Relaxed structures from a DFT study of interstitial Cu at the Cd core of the 30° Shockley partial in CdTe (F-43m)

They can include metastable forms and reference structures, such as a clean host or a free molecule. Learned potentials proposed many of the starting structures, and made any amorphous part.

The defect in the perfect supercell (Cd288CuTe288, charge +1), relaxed in r2SCAN:
577
Lattice="24.0947 -22.7167 0 24.0947 22.7167 0 0 0 18.5481" pbc="T T T"
Te 32.12 -8.517 -0.002
Cd 34.784 -7.557 0.009
Te 34.789 -4.725 0.001
Te 42.825 -4.7 0.003
Cd 29.439 -3.783 -0.002
Cd 37.458 -3.776 0.009
Te 13.35 10.408 0.003
Te 16.069 14.191 0.052
Cu 17.915 12.887 1.421
Cd 22.751 -18.925 2.312
Te 22.749 -16.088 2.312
Te 30.779 -16.092 2.313
Cd 17.397 -15.139 2.312
Cd 25.426 -15.141 2.312
Te 17.396 -12.3 2.312
Te 25.425 -12.302 2.313
Te 33.451 -12.305 2.316
Cd 12.045 -11.354 2.312
Cd 20.073 -11.354 2.312
Cd 28.1 -11.356 2.314
Cd 36.115 -11.35 2.333
Te 12.041 -8.515 2.312
Te 20.072 -8.514 2.313
Te 28.103 -8.517 2.314
Te 36.123 -8.514 2.327
Cd 14.719 -7.568 2.312
Cd 22.749 -7.569 2.313
Cd 30.776 -7.569 2.317
Te 6.685 -4.73 2.311
Te 14.717 -4.727 2.312
Te 22.749 -4.729 2.313
Te 30.779 -4.731 2.317
Te 38.806 -4.72 2.326
Cd 9.365 -3.782 2.312
Cd 17.395 -3.783 2.313
Cd 25.426 -3.786 2.315
Cd 33.449 -3.778 2.324
Cd 41.477 -3.767 2.333
Te 1.326 -0.953 2.312
Te 9.365 -0.941 2.312
Te 17.395 -0.94 2.312
Te 25.429 -0.946 2.313
Te 33.459 -0.942 2.317
Te 41.49 -0.937 2.316
Cd 4.006 -0.002 2.312
Cd 12.043 0.006 2.312
Cd 20.072 0.002 2.313
Cd 28.106 -0.001 2.316
Cd 36.133 0.007 2.317
Cd 44.169 0.009 2.314
Te 4.006 2.837 2.312
Te 20.074 2.848 2.312
Te 28.109 2.839 2.313
Te 36.138 2.843 2.314
Te 44.168 2.844 2.312
Te 12.046 2.85 2.312
Cd 6.683 3.784 2.312
Cd 14.72 3.797 2.312
Cd 22.757 3.774 2.311
Cd 30.786 3.787 2.314
Cd 38.813 3.793 2.313
Te 22.763 6.62 2.311
Te 30.787 6.626 2.312
Te 38.815 6.63 2.312
Te 14.719 6.653 2.312
Cd 17.417 7.48 2.273
Cd 9.357 7.57 2.314
Cd 25.446 7.562 2.311
Cd 33.465 7.575 2.312
Te 25.44 10.405 2.311
Te 33.462 10.414 2.311
Te 17.388 10.464 2.33
Cd 20.172 11.289 2.319
Cd 28.121 11.358 2.31
Te 20.023 14.19 2.331
Te 28.101 14.198 2.311
Cd 30.783 15.148 2.312
Cd 22.846 15.157 2.273
Te 22.726 17.977 2.312
Cd 25.42 18.927 2.312
Cd 38.776 -7.544 2.378
Cd 24.091 -22.711 4.631
Te 24.088 -19.875 4.63
Cd 26.765 -18.928 4.63
Te 18.735 -16.086 4.63
Te 26.764 -16.09 4.63
Cd 21.412 -15.139 4.631
Cd 29.439 -15.144 4.631
Te 13.382 -12.301 4.63
Te 21.411 -12.301 4.631
Te 29.438 -12.305 4.632
Cd 16.059 -11.353 4.63
Cd 24.087 -11.355 4.631
Cd 32.11 -11.357 4.637
Te 16.057 -8.514 4.63
Te 24.088 -8.516 4.632
Te 32.114 -8.518 4.637
Cd 10.704 -7.568 4.629
Cd 18.734 -7.568 4.631
Cd 26.763 -7.571 4.634
Te 10.702 -4.729 4.63
Te 18.733 -4.728 4.631
Te 26.765 -4.731 4.634
Te 34.792 -4.727 4.64
Te 42.825 -4.719 4.642
Cd 5.346 -3.785 4.628
Cd 13.38 -3.782 4.63
Cd 21.41 -3.784 4.631
Cd 29.44 -3.785 4.637
Te 5.345 -0.947 4.63
Te 13.38 -0.94 4.63
Te 21.412 -0.942 4.63
Te 29.445 -0.946 4.634
Te 37.474 -0.938 4.636
Te 45.506 -0.944 4.63
Cd 8.024 0 4.63
Cd 16.056 0.004 4.629
Cd 24.091 -0.004 4.632
Cd 32.12 0.003 4.637
Cd 40.149 0.012 4.636
Te 8.024 2.84 4.63
Te 24.094 2.838 4.631
Te 32.123 2.841 4.633
Te 40.153 2.847 4.632
Te 16.057 2.851 4.629
Cd 10.699 3.784 4.631
Cd 18.733 3.795 4.627
Cd 26.773 3.781 4.632
Cd 34.8 3.79 4.633
Cd 42.83 3.794 4.631
Te 10.702 6.626 4.63
Te 26.774 6.622 4.631
Te 34.801 6.628 4.631
Te 18.737 6.651 4.627
Cd 13.373 7.571 4.647
Cd 21.431 7.556 4.629
Cd 29.453 7.571 4.631
Cd 37.477 7.577 4.631
Te 13.368 10.414 4.642
Te 29.449 10.411 4.63
Cd 24.113 11.348 4.629
Cd 32.128 11.36 4.63
Te 24.068 14.19 4.627
Te 32.12 14.2 4.628
Cd 26.76 15.145 4.626
Te 26.758 17.982 4.628
Cd 21.412 18.94 4.647
Cd 34.781 -7.562 4.65
Cd 37.462 -3.771 4.65
Te 21.425 10.404 4.66
Cd 16.019 11.385 4.69
Te 16.033 14.217 4.676
Cd 18.698 15.173 4.69
Cd 22.751 -18.925 6.949
Te 22.75 -16.087 6.949
Te 30.78 -16.09 6.949
Cd 17.397 -15.138 6.949
Cd 25.426 -15.141 6.949
Te 17.396 -12.3 6.949
Te 25.425 -12.303 6.95
Cd 12.045 -11.354 6.949
Cd 20.073 -11.353 6.949
Te 12.041 -8.515 6.947
Te 20.073 -8.514 6.949
Cd 14.719 -7.568 6.948
Te 6.683 -4.731 6.946
Te 14.717 -4.728 6.948
Te 22.75 -4.729 6.95
Cd 9.363 -3.786 6.948
Cd 17.394 -3.783 6.948
Te 1.333 -0.942 6.949
Te 9.361 -0.946 6.948
Te 17.394 -0.941 6.947
Cd 4.012 0.004 6.949
Cd 12.039 -0.002 6.949
Cd 20.071 0.003 6.946
Te 4.009 2.842 6.949
Te 12.038 2.84 6.949
Te 20.072 2.847 6.941
Te 44.169 2.845 6.949
Cd 6.686 3.787 6.949
Cd 22.754 3.778 6.948
Te 22.757 6.622 6.95
Te 30.787 6.625 6.95
Te 38.815 6.631 6.949
Cd 25.437 7.567 6.948
Te 25.435 10.409 6.949
Te 33.462 10.413 6.949
Cd 28.116 11.359 6.947
Te 28.099 14.199 6.941
Cd 30.781 15.147 6.944
Te 33.452 -12.306 6.953
Cd 28.1 -11.357 6.951
Cd 36.12 -11.354 6.965
Te 28.102 -8.518 6.953
Te 36.121 -8.516 6.967
Cd 22.75 -7.569 6.951
Cd 30.775 -7.57 6.957
Cd 38.781 -7.547 7.002
Te 30.78 -4.732 6.955
Te 38.807 -4.717 6.967
Cd 25.427 -3.787 6.953
Cd 33.453 -3.781 6.962
Cd 41.483 -3.769 6.965
Te 25.429 -0.946 6.951
Te 33.46 -0.944 6.955
Te 41.491 -0.937 6.953
Cd 28.106 -0.002 6.953
Cd 36.134 0.007 6.957
Cd 44.169 0.009 6.95
Te 28.109 2.838 6.95
Te 36.138 2.844 6.952
Cd 14.714 3.777 6.952
Cd 30.786 3.786 6.952
Cd 38.814 3.794 6.951
Te 14.714 6.622 6.955
Cd 9.359 7.571 6.95
Cd 17.382 7.568 6.955
Cd 33.465 7.574 6.95
Te 17.394 10.412 6.96
Cd 20.065 11.365 6.97
Te 20.074 14.202 6.96
Cd 22.751 15.161 6.955
Te 22.754 17.992 6.954
Cd 25.436 18.94 6.951
Cd 24.092 -22.709 9.268
Te 24.089 -19.872 9.267
Cd 26.766 -18.926 9.267
Te 18.735 -16.086 9.267
Te 26.764 -16.088 9.267
Cd 21.412 -15.139 9.267
Cd 29.44 -15.143 9.267
Te 13.382 -12.301 9.267
Te 21.411 -12.3 9.268
Te 29.439 -12.304 9.27
Cd 16.059 -11.354 9.267
Cd 24.087 -11.354 9.268
Cd 32.111 -11.357 9.272
Te 16.056 -8.514 9.267
Te 24.089 -8.515 9.27
Te 32.115 -8.518 9.277
Cd 10.703 -7.57 9.265
Cd 18.734 -7.569 9.267
Cd 26.765 -7.571 9.273
Cd 34.784 -7.566 9.289
Te 10.7 -4.731 9.266
Te 18.732 -4.728 9.267
Te 26.766 -4.732 9.271
Te 34.796 -4.729 9.28
Te 42.831 -4.725 9.273
Cd 5.353 -3.782 9.267
Cd 13.379 -3.787 9.267
Cd 21.409 -3.784 9.267
Cd 29.442 -3.786 9.275
Cd 37.466 -3.773 9.288
Te 5.348 -0.944 9.267
Te 13.378 -0.946 9.267
Te 21.41 -0.942 9.264
Te 29.446 -0.947 9.271
Te 37.475 -0.939 9.276
Te 45.508 -0.939 9.268
Cd 8.026 0.001 9.267
Cd 16.055 -0.004 9.267
Cd 24.089 -0.003 9.268
Cd 32.121 0.001 9.275
Cd 40.151 0.012 9.271
Te 8.023 2.841 9.267
Te 16.057 2.838 9.267
Te 24.091 2.839 9.266
Te 32.124 2.84 9.27
Te 40.153 2.847 9.269
Cd 10.699 3.783 9.268
Cd 18.733 3.778 9.264
Cd 26.77 3.783 9.267
Cd 34.8 3.788 9.272
Cd 42.831 3.794 9.267
Te 10.698 6.625 9.268
Te 18.738 6.622 9.258
Te 26.772 6.624 9.265
Te 34.801 6.627 9.268
Cd 13.37 7.569 9.273
Cd 21.416 7.567 9.265
Cd 29.45 7.572 9.266
Cd 37.478 7.577 9.268
Te 13.376 10.411 9.273
Te 21.417 10.41 9.269
Te 29.447 10.412 9.265
Cd 16.046 11.36 9.277
Cd 24.097 11.359 9.265
Cd 32.126 11.361 9.266
Te 16.058 14.199 9.286
Te 24.095 14.198 9.257
Te 32.118 14.2 9.262
Cd 26.775 15.149 9.264
Cd 18.731 15.158 9.276
Te 26.768 17.987 9.267
Cd 21.413 18.944 9.273
Cd 22.752 -18.923 11.586
Te 22.75 -16.086 11.586
Te 30.778 -16.09 11.586
Cd 17.397 -15.139 11.586
Cd 25.427 -15.14 11.586
Te 17.396 -12.3 11.586
Te 25.425 -12.301 11.587
Te 33.454 -12.305 11.589
Cd 12.045 -11.355 11.585
Cd 20.073 -11.353 11.586
Cd 28.1 -11.356 11.588
Cd 36.124 -11.356 11.586
Te 12.04 -8.515 11.584
Te 20.071 -8.514 11.587
Te 28.106 -8.517 11.592
Te 36.135 -8.518 11.602
Cd 14.718 -7.57 11.585
Cd 22.748 -7.569 11.587
Cd 30.78 -7.57 11.598
Cd 38.804 -7.563 11.594
Te 6.688 -4.731 11.585
Te 14.716 -4.73 11.586
Te 22.748 -4.729 11.586
Te 30.783 -4.732 11.594
Te 38.815 -4.729 11.602
Cd 9.366 -3.785 11.585
Cd 17.394 -3.787 11.586
Cd 25.425 -3.787 11.588
Cd 33.457 -3.783 11.599
Cd 41.487 -3.772 11.586
Te 1.334 -0.942 11.585
Te 9.363 -0.945 11.586
Te 17.395 -0.946 11.586
Te 25.428 -0.946 11.586
Te 33.461 -0.946 11.594
Te 41.492 -0.938 11.588
Cd 4.013 0.005 11.585
Cd 12.04 -0.002 11.586
Cd 20.072 -0.005 11.584
Cd 28.104 -0.001 11.588
Cd 36.136 0.003 11.597
Cd 44.169 0.012 11.585
Te 4.009 2.843 11.586
Te 12.039 2.839 11.586
Te 20.075 2.838 11.581
Te 28.108 2.838 11.585
Te 36.139 2.84 11.591
Te 44.169 2.847 11.586
Cd 6.685 3.787 11.586
Cd 14.715 3.779 11.585
Cd 22.753 3.781 11.584
Cd 30.785 3.787 11.587
Cd 38.814 3.794 11.588
Te 14.718 6.622 11.584
Te 22.755 6.624 11.581
Te 30.787 6.626 11.584
Te 38.815 6.631 11.587
Cd 9.357 7.571 11.585
Cd 17.394 7.56 11.574
Cd 25.434 7.569 11.582
Cd 33.464 7.575 11.586
Te 17.403 10.403 11.578
Te 25.433 10.41 11.581
Te 33.462 10.414 11.584
Cd 20.077 11.357 11.584
Cd 28.113 11.359 11.583
Te 20.086 14.197 11.578
Te 28.109 14.198 11.58
Cd 30.788 15.147 11.583
Cd 22.762 15.153 11.573
Te 22.755 17.988 11.584
Cd 25.434 18.939 11.584
Cd 24.093 -22.708 13.903
Te 24.089 -19.871 13.904
Cd 26.767 -18.926 13.904
Te 18.735 -16.086 13.905
Te 26.765 -16.087 13.905
Cd 21.412 -15.139 13.905
Cd 29.44 -15.142 13.905
Te 13.381 -12.301 13.904
Te 21.411 -12.3 13.905
Te 29.44 -12.303 13.907
Cd 16.058 -11.354 13.905
Cd 24.087 -11.354 13.906
Cd 32.112 -11.357 13.905
Te 16.055 -8.515 13.905
Te 24.087 -8.515 13.906
Te 32.127 -8.518 13.916
Cd 10.705 -7.57 13.904
Cd 18.733 -7.569 13.905
Cd 26.762 -7.57 13.908
Cd 34.799 -7.57 13.923
Te 10.701 -4.73 13.905
Te 18.732 -4.729 13.906
Te 26.764 -4.731 13.907
Te 34.802 -4.733 13.919
Te 42.835 -4.722 13.903
Cd 5.354 -3.782 13.903
Cd 13.379 -3.786 13.905
Cd 21.409 -3.786 13.905
Cd 29.438 -3.784 13.909
Cd 37.475 -3.786 13.923
Te 5.348 -0.944 13.904
Te 13.378 -0.945 13.905
Te 21.411 -0.945 13.904
Te 29.443 -0.945 13.907
Te 37.479 -0.95 13.915
Te 45.508 -0.937 13.903
Cd 8.026 0.001 13.904
Cd 16.055 -0.005 13.904
Cd 24.089 -0.004 13.904
Cd 32.118 0.004 13.909
Cd 40.151 0.011 13.905
Te 8.023 2.84 13.904
Te 16.056 2.838 13.903
Te 24.092 2.837 13.901
Te 32.123 2.842 13.906
Te 40.153 2.846 13.906
Cd 10.699 3.782 13.903
Cd 18.735 3.774 13.898
Cd 26.771 3.781 13.903
Cd 34.799 3.79 13.907
Cd 42.83 3.794 13.905
Te 10.697 6.624 13.903
Te 18.741 6.619 13.888
Te 26.774 6.622 13.897
Te 34.8 6.628 13.905
Cd 13.37 7.562 13.896
Cd 21.418 7.565 13.897
Cd 29.452 7.572 13.902
Cd 37.477 7.577 13.905
Te 13.374 10.406 13.903
Te 21.419 10.409 13.899
Te 29.449 10.412 13.9
Cd 16.045 11.337 13.881
Cd 24.099 11.357 13.897
Cd 32.128 11.361 13.903
Te 16.086 14.18 13.893
Te 24.099 14.196 13.888
Te 32.121 14.2 13.903
Cd 26.779 15.15 13.898
Cd 18.753 15.165 13.881
Te 26.768 17.987 13.902
Cd 21.42 18.946 13.896
Cd 38.795 -7.557 16.133
Cd 22.751 -18.924 16.223
Te 22.75 -16.087 16.223
Te 30.779 -16.09 16.224
Cd 17.397 -15.139 16.223
Cd 25.426 -15.141 16.224
Te 17.396 -12.3 16.223
Te 25.426 -12.302 16.224
Te 33.452 -12.305 16.225
Cd 12.045 -11.354 16.223
Cd 20.072 -11.354 16.224
Cd 28.1 -11.356 16.225
Cd 36.122 -11.367 16.212
Te 12.04 -8.515 16.223
Te 20.071 -8.514 16.224
Te 28.103 -8.517 16.226
Cd 14.718 -7.569 16.224
Cd 22.748 -7.569 16.225
Cd 30.776 -7.569 16.228
Te 6.684 -4.731 16.224
Te 14.717 -4.729 16.224
Te 22.748 -4.729 16.225
Te 30.779 -4.731 16.228
Cd 9.364 -3.785 16.223
Cd 17.394 -3.784 16.224
Cd 25.425 -3.786 16.225
Cd 33.449 -3.778 16.227
Cd 41.496 -3.767 16.212
Te 1.333 -0.942 16.222
Te 9.361 -0.945 16.223
Te 17.394 -0.942 16.225
Te 25.427 -0.946 16.224
Te 33.458 -0.942 16.228
Te 41.491 -0.937 16.225
Cd 4.013 0.005 16.222
Cd 12.039 -0.003 16.223
Cd 20.073 -0.004 16.223
Cd 28.104 -0.001 16.225
Cd 36.133 0.006 16.227
Cd 44.17 0.011 16.221
Te 4.009 2.843 16.223
Te 12.038 2.84 16.223
Te 20.076 2.84 16.219
Te 28.108 2.839 16.222
Te 36.138 2.842 16.226
Te 44.168 2.845 16.224
Cd 6.686 3.787 16.223
Cd 14.715 3.775 16.219
Cd 22.757 3.775 16.22
Cd 30.785 3.787 16.224
Cd 38.814 3.793 16.224
Te 14.713 6.622 16.217
Te 22.764 6.619 16.21
Te 30.786 6.627 16.222
Te 38.815 6.63 16.223
Cd 17.386 7.55 16.192
Cd 9.358 7.57 16.221
Cd 25.444 7.562 16.216
Cd 33.464 7.575 16.223
Te 17.407 10.398 16.197
Te 25.441 10.404 16.21
Te 33.462 10.414 16.222
Cd 20.083 11.353 16.209
Cd 28.12 11.358 16.219
Te 20.091 14.194 16.197
Te 28.108 14.197 16.218
Cd 30.788 15.147 16.221
Cd 22.769 15.164 16.191
Te 22.754 17.993 16.216
Cd 25.438 18.94 16.219
Te 36.147 -8.525 16.251
Te 38.825 -4.738 16.25
Cd 24.093 -22.709 18.54
Te 24.089 -19.873 18.542
Cd 26.766 -18.927 18.542
Te 18.735 -16.087 18.542
Te 26.765 -16.089 18.542
Cd 21.411 -15.139 18.542
Cd 29.44 -15.143 18.542
Te 13.381 -12.301 18.541
Te 21.41 -12.301 18.542
Te 29.441 -12.303 18.543
Cd 16.058 -11.353 18.542
Cd 24.087 -11.355 18.542
Cd 32.113 -11.356 18.544
Te 16.056 -8.514 18.542
Te 24.087 -8.516 18.543
Cd 10.704 -7.569 18.542
Cd 18.734 -7.568 18.542
Cd 26.762 -7.57 18.544
Te 10.701 -4.729 18.542
Te 18.733 -4.728 18.543
Te 26.764 -4.731 18.544
Cd 5.348 -3.784 18.542
Cd 13.379 -3.783 18.542
Cd 21.41 -3.784 18.543
Te 5.345 -0.946 18.542
Te 13.379 -0.941 18.542
Te 21.411 -0.942 18.543
Te 29.443 -0.945 18.544
Te 37.475 -0.944 18.546
Te 45.507 -0.939 18.542
Cd 8.024 -0.001 18.542
Cd 16.056 0.003 18.543
Cd 24.09 -0.004 18.543
Cd 32.118 0.004 18.546
Cd 40.15 0.01 18.544
Te 8.023 2.84 18.542
Te 16.057 2.849 18.543
Te 24.093 2.838 18.54
Te 32.123 2.842 18.543
Te 40.153 2.844 18.543
Cd 10.698 3.781 18.541
Cd 18.737 3.773 18.537
Cd 26.772 3.781 18.542
Cd 34.799 3.79 18.543
Cd 42.83 3.793 18.542
Te 10.697 6.625 18.542
Te 18.757 6.629 18.505
Te 26.774 6.623 18.538
Te 34.8 6.628 18.542
Cd 21.446 7.55 18.534
Cd 13.368 7.559 18.528
Cd 29.453 7.571 18.541
Cd 37.477 7.577 18.542
Te 21.434 10.398 18.519
Te 29.449 10.412 18.539
Cd 16.004 11.292 18.464
Cd 24.123 11.335 18.534
Cd 32.128 11.361 18.541
Te 24.096 14.178 18.504
Te 32.119 14.2 18.542
Cd 26.782 15.148 18.536
Cd 18.781 15.219 18.464
Te 26.759 17.984 18.542
Cd 21.422 18.948 18.528
